First-principles data

silicon (100)-(2×1) with a single hydrogen on each dimer atom, after adsorbing 5.1 HF per square nanometre, in-plane supercell area: 1.18 nm2 by HSE06//r2SCAN+rVV10 (remark: a rebuilt layer, which a real surface needn't reach; r2SCAN+rVV10 missed its lab check on level shifts) => E_VBM − E_vac of the slab -6.02 eV, vacuum-aligned CBM energy of the slab -3.96 eV
amorphous SiO2 with 1.4 free OH per nm², etch step (*O)3Si(OH) + HF(g) → (*O)3SiF + H2O(g) (HF replacing OH), at the Si that starts bonded to O at 1.62, O at 1.63, O at 1.65 and O at 1.66 Å, whose 1.62 Å bond breaks, 1.45 nm² cell by r2SCAN+rVV10 (remark: one patch of a glass that a learned potential made; one site of one small amorphous model; the surface is metastable, as it has a lower form) => E_HOMO (slab, before reaction, vs. vacuum) -8.00 eV, E_LUMO − E_vac of the slab before reaction -2.21 eV, μ⊥(TS) − μ⊥(initial surface) per cell, positive toward the vacuum -0.03 e Å